Calculated properties

wurtzite ZnO [P63mc], Mg on Zn's site next to a vacancy of O by HSE06 -> binding energy Eb (positive = bound) for (Mg_Zn-V_O)²⁺ from Mg_Zn⁰ + V_O²⁺ -0.20 eV, binding energy Eb (positive = bound) for (Mg_Zn-V_O)⁰ from Mg_Zn⁰ + V_O⁰ -0.45 eV
alpha-Al2O3, defect pair of a nitrogen-on-oxygen substitution and a magnesium-on-aluminum substitution by r2SCAN -> triple donor level (2+/3+) above Ev 0.14 eV, double donor level (1+/2+) above Ev 0.51 eV, donor level (0/1+) above Ev 0.57 eV, acceptor level (1−/0) above Ev 1.21 eV
wurtzite AlN [P63mc], defect pair of a lithium-on-aluminum substitution and a gallium-on-aluminum substitution by PBE0 -> binding energy Eb (positive = bound) for (Ga_Al-Li_Al)¹⁺ from Ga_Al⁰ + Li_Al¹⁺ 0.00 eV, binding energy Eb (positive = bound) for (Ga_Al-Li_Al)⁰ from Ga_Al⁰ + Li_Al⁰ 0.02 eV, binding energy Eb (positive = bound) for (Ga_Al-Li_Al)¹⁻ from Ga_Al⁰ + Li_Al¹⁻ 0.00 eV, binding energy Eb (positive = bound) for (Ga_Al-Li_Al)²⁻ from Ga_Al⁰ + Li_Al²⁻ -0.01 eV
Sr3ZnPtO6 [R-3c], Co on Zn's site by HSE06 -> donor level (0/1+) above Ev 0.46 eV, donor level (0/1+) below Ec 3.93 eV, acceptor level (1−/0) above Ev 3.77 eV, acceptor level (1−/0) below Ec 0.62 eV